First-principles data

Crystal	Space group	Case	Functional	Remark	Result
cubic W	Im-3m	As_W defect	r2SCAN + defect scattering theory	spin-orbit coupling would change it	specific residual resistivity (dilute limit) 10.6 μΩ cm per at.%
antipolar o-ZrO2 (Pbca) with 6.25% Al cation substitution compensated by 1.56% vacancies on the O sublattice	-	epitaxially strained to the (001) plane of the polar phase at -3% biaxial strain, in its own lowest-energy orientation, single Zr30Al2O63 SQS	r2SCAN+rVV10	-	cell volume normalized per cation site 32.91 Å3; half the trace of the in-plane stress tensor (tensile positive) -3.5 GPa
thermal ALD of Mo on Mo(110) from Mo(PF3)6, then N2H4	-	doses: 10 Pa for 2 s then 100 Pa for 10 s, with 5 s purges	a mean-field microkinetic model on RPBE//rev-vdW-DF2 (worse than guessing on published processes)	this model missed its lab check; saturation is unsure, as dense layers rebuild the surface; no growth of Mo; that may be false, as this functional puts deposition too far uphill	net Mo deposition per ALD cycle at 200 °C 0.00 atoms/nm²; net Mo deposition per ALD cycle at 300 °C 0.00 atoms/nm²; net Mo deposition per ALD cycle at 400 °C 0.00 atoms/nm²
monoclinic ZrO2	P21/c	Cr migration by the interstitial mechanism, path: the lowest for long-range travel along one line, charge +3	DFT (PBEsol)	a rival form or path lies close; not checked against measurements	migration volume (positive if pressure raises the barrier) 3.6 Å3
bare Ru(0001) surface	-	RuO4 adsorbed on a full inhibitor layer of thiophene (bound by thiophene → C4H4S*; 2.5 per nm²), less one molecule per cell,, 1.57 nm² periodic slab, gas held at 10 Pa	transition-state theory on rev-vdW-DF2//r2SCAN+rVV10	not checked against measurements; with estimated vibrations	log10 of the equilibrium fractional coverage by the intact molecule at 250 °C, ignoring reactions 0.0
InGaZnO4 (R3m) containing 1.4×10²¹ cm⁻³ of Sb_Zn defects (11.1% of Zn sites)	-	layered Ga/Zn ordering, periodically repeated neutral impurities, r2SCAN lattice of the pure host crystal, spin-orbit coupling not included	LAK on r2SCAN geometries	the same calculation in HSE06 missed its lab check	calculated energy gap change due to doping, between the band edges of host character 0.711 eV
hexagonal Au5 Sr1	P6/mmm	structure optimized with r2SCAN	DFT (PBEsol)	-	ρ₀λ product along a (constant mean free path approximation) 18.7 ×10⁻¹⁶ Ω m²; resistivity–mean free path product for transport along c, constant-λ approximation 8.91 ×10⁻¹⁶ Ω m²; ρλ (constant λ, from direction-averaged σ) 13.7 ×10⁻¹⁶ Ω m²
a-InGaZnO4 at a low density of 5.53 g/cm³	-	Zn atom (bonded to 4 O; 2.66 Å from the defect) at interstitial H (charge +1; as a hydroxyl; nearest metals In at 2.5 Å, Zn at 2.6 Å, In at 2.6 Å, Zn at 2.7 Å and Ga at 2.9 Å)	r2SCAN meta-GGA	such values missed their lab check; a learned potential made the glass; includes a lasting rearrangement of the glass	⁶⁷Zn NQCC (C_Q) -36.4 MHz; η_Q 0.61
the reaction (Cp)* → cyclo[CCHCHCHCH]* + H* on Al/Rh-terminated RhAl(110)	-	-	RPBE//rev-vdW-DF2	-	forward barrier E_a,fwd, referenced to the adsorbed reactant 0.96 eV
W native oxide, modeled as a-WO3 with 4.1 OH/nm²	-	reaction Ru(tmm)(CO)3 → Ru(tmm)(CO)2* + CO (Ru(tmm)(CO)3 = tricarbonyl(trimethylenemethane)ruthenium) at a full inhibitor layer of acetic acid (bound by AcOH + OH* → C2H3O2* + H2O; 3.4 per nm²), less one molecule per cell,, surface cell area 1.46 nm²	rev-vdW-DF2//r2SCAN+rVV10	not checked against measurements; one patch of a glass that a learned potential made; the separated products may be too high	reaction energy from the separated reactants to the separated products 0.98 eV
Mn at the Σ5 symmetric tilt grain boundary on the (210) plane with [001] tilt axis in fcc Rh	-	one Rh atom replaced by solute per 0.81 nm² of GB, 1.9 Å from the boundary plane	r2SCAN meta-GGA	this method missed its lab check	segregation energy relative to a substitutional site in bulk Rh (negative = favorable segregation) -0.06 eV
Si(100)-(2×1), with one Cl on each dimer atom	-	O atom (in C2HF3O2; bonded to C, and to Si of the surface) of reacted CF3COOH (inserted into a surface Si-Si bond), coverage 0.85 per nm²	r2SCAN on r2SCAN+rVV10 geometries	other products may be lower	ground-state partial charge on O from Bader analysis -1.38 e; q_Bader(O) with the core hole (hole charge included) -0.82 e; screening electrons gained by the adsorbate with the core hole (Bader count, which overstates charge transfer) 0.31
H-covered Si(001)-(2×1) with rebonded SB step edges, apart from the reacting sites	-	reaction SiHCl3(g) → SiHCl2* + Cl* (dissociative adsorption) at two neighbouring rebonded atoms at a step's foot (bare Ge and bare Ge), 4.73 nm² supercell	transition-state theory on r2SCAN+rVV10	this method missed its lab check on barriers	log rate (base 10, s⁻¹ per free site) with the gas at 1 Torr as the initial state, at 400 °C 1.7; log rate (base 10, s⁻¹ per free site) with the gas at 1 Torr as the initial state, at 600 °C 1.7; log rate (base 10, s⁻¹ per free site) with the gas at 1 Torr as the initial state, at 800 °C 1.7; log rate (base 10, s⁻¹ per free site) with the gas at 1 Torr as the initial state, at 1000 °C 1.8; log10 k_ads→TS (k in s⁻¹) at 400 °C 10.0; log10 k_ads→TS (k in s⁻¹) at 600 °C 10.5
SiO2(101) (α-cristobalite) with a trimethylsilyl (TMS) coverage of 2.4 nm⁻², bound through O, and an OH coverage of 2.4 nm⁻²	-	etch step (*O)Si(CH3)3 + HF(g) + MeOH(g) → (*O)SiF(CH3)2 + CH3OH(g) + CH4(g) (HF replacing CH3, with MeOH as the proton's relay), 1.63 nm² supercell	r2SCAN+rVV10	-	lower bound on the imaginary frequency of the transition state 936 cm-1
a-Si2N2O with mixed termination (1.7 NH2 + 3.4 OH + 3.4 NH per nm²)	-	reaction OH* + aniline → NHPh* + H2O, 1.18 nm² periodic slab, gas held at 10 Pa	transition-state theory on r2SCAN+rVV10	this method missed its lab check on sticking probabilities; its edge-sharing tetrahedra may be unusually reactive; one patch of a glass that a learned potential made; the slab has a lower form; with estimated vibrations	log10 of the net turnover frequency in s⁻¹ at 150 °C, neglecting competing reactions -12.0; log10 of the net turnover frequency in s⁻¹ at 250 °C, neglecting competing reactions -9.9; log10 of the net turnover frequency in s⁻¹ at 350 °C, neglecting competing reactions -8.4; log10 of the net turnover frequency in s⁻¹ at 450 °C, neglecting competing reactions -7.4
amorphous mixed oxide of indium, gallium and zinc in the atomic proportions 1:1:2	-	Zn atom (neighbours O at 1.93, 1.98, 2.00 and 2.02 Å; nearest metal In at 2.99 Å; 2.81 Å from the defect) at interstitial H (charge +1; as a hydroxyl; nearest metals Zn at 2.6 Å, In at 2.6 Å, In at 2.8 Å, Zn at 2.8 Å and Ga at 3.0 Å)	LAK ΔSCF on r2SCAN geometries	not checked against measurements; a learned potential made the glass; without the cell's charged background, about 0.2 eV higher per unit of positive charge	Zn 2p binding energy relative to the average for zinc in the defect-free film 0.13 eV
adsorbed Al(CH3CH(CH2)CH3)3Cl on the Al-terminated (110) surface of γ-TiAl	-	-	rev-vdW-DF2	this method missed its lab check	energy of formation from Al(s), CH4(g), HCl(g) and H2(g) 5.15 eV
MgSiO3 with an amorphous structure	-	reaction Mg-O + HF → Mg-F + H-O of one molecule with one Mg-O bond, one site picked for a low TS, d(Mg–O) = 2.03 Å, CN(attacked Mg) = 5 O, CN(leaving O) = 1 Si + 2 Mg, angles to the bond at O = 132°, 134°	PBE0-D3(BJ) on r2SCAN+rVV10 geometries	a learned potential made the glass; the molecule falls apart with no barrier; the attacked bond doesn't fully break	calculated Γ-point electronic gap of the cell in the reaction's final state 6.66 eV
reaction 3/4 RhSi(s) + SiHCl3(g) → 1/4 Rh3Si4(s) + 3/4 SiCl4(g) + 1/2 H2(g)	-	-	r2SCAN+rVV10//rev-vdW-DF2	not checked against measurements	electronic reaction energy ΔE_r -0.02 eV; Δ_rG at 200 °C, p_i = 1 bar for every gas -0.09 eV; Δ_rG at 300 °C, p_i = 1 bar for every gas -0.10 eV; Δ_rG at 400 °C, p_i = 1 bar for every gas -0.11 eV
gas-phase reaction MoMe6 + NH3 → MoMe5(NH2) + CH4	-	-	PBE0-D3(BJ)	-	absolute value of the TS imaginary frequency 1381 cm-1; N···H separation in the TS structure for the bond undergoing scission 1.354 angstrom; Mo···C separation in the TS structure for the bond undergoing scission 2.523 angstrom; r‡(C···H), forming 1.340 angstrom; r‡(Mo···N), forming 2.175 angstrom
pyrite-type NiAs2	Pa-3	structure optimized with r2SCAN	r2SCAN + spin-orbit coupling	-	areal ballistic conductance for transport normal to the (001) plane 0.205 ×10¹⁵ S/m²; areal ballistic conductance for transport normal to the (110) plane 0.203 ×10¹⁵ S/m²; areal ballistic conductance for transport normal to the (111) plane 0.203 ×10¹⁵ S/m²
the reactant complex of the gas-phase reaction Ru(C2H5)Cp(CO) + Si(OH)(NH2)3 → RuH(OSi(NH2)3)(C2H5)Cp(CO)	-	singlet; second reactant: a molecular model of a silanol on nitride; surface modeled: silicon nitride	ωB97X-D3(BJ)	-	r(H–O) of the scissile bond 0.97 angstrom; Mayer bond order for the hydrogen–oxygen bond that undergoes cleavage in the reaction 0.90; separation of the ruthenium and hydrogen atoms between which the reaction forms a bond 2.88 angstrom; Ru-H Mayer bond order (bond formed by the reaction) 0.00; separation of the ruthenium and oxygen atoms between which the reaction forms a bond 3.51 angstrom; Ru-O Mayer bond order (bond formed by the reaction) 0.00
reaction Ti(CH3)2(Cp)* → Ti(CH3)2* + (Cp)* on Al-terminated Al3Ti(110)	-	-	r2SCAN+rVV10//rev-vdW-DF2	this method puts whole depositions too far uphill; may include the slab's own magnetism	reaction energy with each species adsorbed separately 0.73 eV
HfSi	Pnma	Si on Hf's site, lowest such form found	PBEsol + dilute-defect thermodynamics	not checked against measurements	E_f^eff (300 °C, stoichiometric) 3.01 eV; effective formation energy at 300 °C with 0.2 at.% excess Hf 7.70 eV; effective formation energy at 300 °C with 0.2 at.% excess Si 0.00 eV
Pca2_1 Hf0.5Zr0.5O2 (001) slab in vacuum (6 cation layers)	-	polar c axis, alternating Hf and Zr planes, 1×2 supercell, 1 OH⁻ adsorbed on the positive surface and 1 H⁺ on the negative surface per 53 Å² cell	HSE06 on r2SCAN+rVV10 geometries	not checked against measurements	E_rel of the parent crystal (reference: bulk monoclinic P21/c) 67.1 meV per cation
wurtzite AlN with 16.7% Lu on the cation sublattice	-	(0001)-oriented film at +1% biaxial strain, single Al40Lu8N48 special quasirandom structure	DFT (PBEsol)	the same calculation in r2SCAN+rVV10 missed its lab check	high-frequency relative permittivity ε_∞ perpendicular to c 5.06; ε_∞,∥ 5.28
the gas-phase reaction Ta((CH3)3CN)(N(CH3)2)3 → Ta(CH3C(CH3)N)(N(CH3)2)3 + CH3	-	-	r2SCAN+rVV10//PBE0-D3(BJ)	not checked against measurements	ΔH_rxn at 298 K 269.6 kJ mol⁻¹
a-HfO2 with an OH site density of 6.7 sites/nm²	-	reaction C6H15OSi* + H* → C6H16OSi at a full inhibitor layer of butyl(dimethylamino)dimethylsilane (bound by SiMe2(nBu)(NMe2) + H* → SiC6H15* + C2H7N; 2.5 per nm²), surface cell area 1.19 nm²	transition-state theory on ωB97M-V//r2SCAN+rVV10	r2SCAN+rVV10 missed its lab check on layers' densities and losses; crowded by its periodic images; one patch of a glass that a learned potential made	Arrhenius activation energy E_a,f of the forward step, T = 250 °C 0.44 eV; log10 of the forward rate coefficient in s⁻¹ at 250 °C 9.1; log10 of the backward rate constant (s⁻¹) at 250 °C 11.1
alpha-Sb2Te3	-	Ti_i defect, each chemical potential set to the energy per atom of the pure element	r2SCAN+rVV10 with HSE06 band edges	an unsure finite-size correction; a lower state may be missing; not checked against measurements	defect formation enthalpy with the Fermi energy at midgap -0.08 eV; defect charge state q (E_F at midgap) 2 e
Ca-doped m-HfO2 (P21/c), 6.25 cat% Ca, with 3.12% compensating O vacancies	-	fully relaxed Hf30Ca2O62 supercell, one special quasi-random structure	DFT (PBEsol)	-	average clamped static dielectric constant 17.8; lowest eigenvalue of the clamped static dielectric tensor 15.2; intermediate principal static dielectric constant (strain-clamped) 18.5; greatest principal value of the static relative permittivity tensor at zero strain change 19.8
gas-phase fragmentation of CH2ClCH2Cl⁺ to Cl⁺ and neutral CH2ClCH2	-	parent molecule: 1,2-dichloroethane	ωB97M-V//ωB97X-D3(BJ)	not checked against measurements	ΔE of dissociation at 0 K 6.02 eV
amorphous mixed oxide of indium, gallium and zinc in the atomic proportions 10:1:1	-	O atom (bonded to 2 In and 1 Ga; 2.67 Å from the defect) at interstitial H (charge -1; as H on metal; nearest metals In at 1.8 Å, In at 1.9 Å, Ga at 3.1 Å, Ga at 3.3 Å and In at 3.3 Å)	r2SCAN meta-GGA	not checked against measurements; a learned potential made the glass; usually not the lowest form at this charge; includes a lasting rearrangement of the glass; without the cell's charged background, about 0.2 eV higher per unit of positive charge; with the core hole its sign may differ	O 1s BE shift (initial state only) vs. mean O BE of the defect-free film 0.29 eV; change in the atom's initial-state O 1s binding energy on introducing the defect -0.02 eV